harmonic transition-state theory on rev-vdW-DF2 run on the reaction Mo(acac)3* → Mo(acac)2* + acac* on Mo(110), acac: acetylacetonate (remark: this method missed its lab check on barriers; the barrier may be too low, as DFT didn't follow the whole path; an earlier saddle may be higher) finished: log10(k_f/s⁻¹) at 200 °C = 2.2, log10(k_f/s⁻¹) at 300 °C = 4.1, log10(k_f/s⁻¹) at 400 °C = 5.5, log10 of the reverse rate coefficient in s⁻¹ per surface site at 300 °C, for unit coverages of the reacting species = -6.1, log10 of the reactive sticking coefficient at 300 °C = 0.0
harmonic transition-state theory on r²SCAN+rVV10//rev-vdW-DF2 run on the reaction CH3CH2C* → CH3CHC* + H* on Ni/Si-terminated NiSi(010) (axes b < a < c) (remark: the same calculation in rev-vdW-DF2 missed its lab check on barriers) finished: log10(k_f/s⁻¹) at 200 °C = 8.1, log10(k_f/s⁻¹) at 300 °C = 8.9, log10(k_f/s⁻¹) at 400 °C = 9.4, log10 of the reverse rate coefficient in s⁻¹ per surface site at 300 °C, for unit coverages of the reacting species = 5.3
harmonic transition-state theory on rev-vdW-DF2 run on reaction Ru(C2H5)Cp(CO)2* → Ru(C2H5)Cp(CO)* + CO* on Ru(0001) precovered with 3.1 C2H5 per nm², 1.59 nm² cell (remark: this method missed its lab check on clean surfaces' barriers; the barrier may be too high, as the path starts above the reactants' lowest state; may be too fast, as any rise to the separated fragments isn't counted) finished: log10(k_f/s⁻¹) at 200 °C = 7.8, log10(k_f/s⁻¹) at 300 °C = 8.8, log10(k_f/s⁻¹) at 400 °C = 9.5, log10 of the unblocked reaction probability per gas-surface encounter at 300 °C (no blocking by the layer) = 0.0
harmonic transition-state theory on RPBE//rev-vdW-DF2 run on the reaction SiHI3* → SiHI2* + I* on Si-terminated C54-TiSi2(111) (remark: the reactant is unbound in this method, so this means little) finished: log10(k_f/s⁻¹) at 200 °C = 9.5, log10(k_f/s⁻¹) at 300 °C = 10.1, log10(k_f/s⁻¹) at 400 °C = 10.4
harmonic transition-state theory on RPBE//rev-vdW-DF2 run on dissociation step *CNH → *NH + *C on the Si-terminated (10-12) facet of TaSi2 (remark: the barrier may be far too high, as the path may not begin at the reactant's lowest pose) finished: log10(k_f/s⁻¹) at 200 °C = 1.4, log10(k_f/s⁻¹) at 300 °C = 3.5, log10(k_f/s⁻¹) at 400 °C = 5.0
harmonic transition-state theory on RPBE//rev-vdW-DF2 run on elementary step CCH2CH2C* + * → CCH2CHC* + H* on Ir(111) finished: log10(k_f/s⁻¹) at 200 °C = 2.1, log10(k_f/s⁻¹) at 300 °C = 4.0, log10(k_f/s⁻¹) at 400 °C = 5.3, log10 of the reverse rate coefficient in s⁻¹ per surface site at 300 °C, for unit coverages of the reacting species = 6.8
harmonic transition-state theory on rev-vdW-DF2 run on elementary step CH3CH(CH3)OH* + * → CH3C(CH3)OH* + H* on Co(0001) (remark: this method missed its lab check on barriers) finished: log10(k_f/s⁻¹) at 200 °C = 3.8, log10(k_f/s⁻¹) at 300 °C = 5.3, log10(k_f/s⁻¹) at 400 °C = 6.4, log10 of the reverse rate coefficient in s⁻¹ per surface site at 300 °C, for unit coverages of the reacting species = 7.2, log10 of the reactive sticking coefficient at 300 °C = -5.4
harmonic transition-state theory on RPBE//rev-vdW-DF2 run on the reaction CCHCHCHCHO* → CCHCHCHCO* + H* on Rh(211) finished: log10(k_f/s⁻¹) at 200 °C = 9.0, log10(k_f/s⁻¹) at 300 °C = 9.7, log10(k_f/s⁻¹) at 400 °C = 10.3, log10 of the reverse rate coefficient in s⁻¹ per surface site at 300 °C, for unit coverages of the reacting species = 6.1
harmonic transition-state theory on r²SCAN+rVV10//rev-vdW-DF2 run on HfNBr2* → HfBr2* + N* on the Hf/N-terminated HfN(100) surface (remark: the same calculation in rev-vdW-DF2 missed its lab check on barriers; the program warned about an electronic state) finished: log10(k_f/s⁻¹) at 200 °C = -20.1, log10(k_f/s⁻¹) at 300 °C = -14.3, log10(k_f/s⁻¹) at 400 °C = -10.3, log10 of the reverse rate coefficient in s⁻¹ per surface site at 300 °C, for unit coverages of the reacting species = 6.3
harmonic transition-state theory on RPBE//rev-vdW-DF2 run on Si2H6(ads) → SiH3SiH2(ads) + H(ads) on tetragonal MoSi2(112) (Si termination, Si precoverage 16.9 nm⁻²), 1.24 nm² cell (remark: the surface itself rearranges; the layer rearranges into a lower form than its reference; the layer has a lower arrangement that the search missed; counts from the reactant's rearranged layer; the reactant is unbound in this method, so this means little) finished: log10(k_f/s⁻¹) at 200 °C = 7.9, log10(k_f/s⁻¹) at 300 °C = 8.7, log10(k_f/s⁻¹) at 400 °C = 9.2
harmonic transition-state theory on RPBE//rev-vdW-DF2 run on elementary step CH3NH2* → CH3NH* + H* at the Al/Co-terminated (110) surface of CoAl finished: log10(k_f/s⁻¹) at 200 °C = 3.2, log10(k_f/s⁻¹) at 300 °C = 4.9, log10(k_f/s⁻¹) at 400 °C = 6.1, log10 of the reverse rate coefficient in s⁻¹ per surface site at 300 °C, for unit coverages of the reacting species = 2.6, log10 of the reactive sticking coefficient at 300 °C = -8.4
harmonic transition-state theory on optB88-vdW//rev-vdW-DF2 run on the reaction Ti(CH3C(CH2)CH3)Cl3* → TiCl3* + CH3C(CH2)CH3* on Al-terminated Al3Ti(110) (remark: the same calculation in rev-vdW-DF2 missed its lab check on barriers; the barrier may be far too high, as the path may not begin at the reactant's lowest pose) finished: log10(k_f/s⁻¹) at 200 °C = 7.5, log10(k_f/s⁻¹) at 300 °C = 8.7, log10(k_f/s⁻¹) at 400 °C = 9.5, log10 of the reverse rate coefficient in s⁻¹ per surface site at 300 °C, for unit coverages of the reacting species = 7.7
harmonic transition-state theory on r²SCAN+rVV10//rev-vdW-DF2 run on chlorine abstraction from adsorbed Al(N(CH3)2)3Cl by the aluminum/iridium-terminated (110) face of IrAl to leave Al(N(CH3)2)3 and Cl on the surface (remark: the same calculation in rev-vdW-DF2 missed its lab check on barriers) finished: log10(k_f/s⁻¹) at 200 °C = 3.1, log10(k_f/s⁻¹) at 300 °C = 4.9, log10(k_f/s⁻¹) at 400 °C = 6.2, log10 of the reverse rate coefficient in s⁻¹ per surface site at 300 °C, for unit coverages of the reacting species = 2.2
harmonic transition-state theory on optB88-vdW//rev-vdW-DF2 run on CNH2* dissociation to CNH* + H* over Si-terminated TiSi(210) (lattice constants b < c < a) (remark: the same calculation in rev-vdW-DF2 missed its lab check on barriers) finished: log10(k_f/s⁻¹) at 200 °C = 3.3, log10(k_f/s⁻¹) at 300 °C = 5.1, log10(k_f/s⁻¹) at 400 °C = 6.4, log10 of the reverse rate coefficient in s⁻¹ per surface site at 300 °C, for unit coverages of the reacting species = 6.2
harmonic transition-state theory on r²SCAN+rVV10//rev-vdW-DF2 run on reaction Ti(CH3NCH2)* → Ti* + CH3NCH2* on Al-terminated γ-TiAl(110) (remark: the same calculation in rev-vdW-DF2 missed its lab check on barriers; the surface itself rearranges; the energy of spin polarization is rev-vdW-DF2's; a much lower path may exist; the slab's lower magnetic state isn't used) finished: log10(k_f/s⁻¹) at 200 °C = -7.7, log10(k_f/s⁻¹) at 300 °C = -4.1, log10(k_f/s⁻¹) at 400 °C = -1.6
harmonic transition-state theory on r²SCAN+rVV10//rev-vdW-DF2 run on SiH3OC(CH3)(CHC(CH3)(O))(a) → SiH2OC(CH3)(CHC(CH3)(O))(a) + H(a) on CoSi (100) with Co/Si termination (remark: the same calculation in rev-vdW-DF2 missed its lab check on barriers; a lower, chelated state may have been missed; it probably has a faster way to split; the slab's lower magnetic state isn't used) finished: log10(k_f/s⁻¹) at 200 °C = 10.9, log10(k_f/s⁻¹) at 300 °C = 11.3, log10(k_f/s⁻¹) at 400 °C = 11.6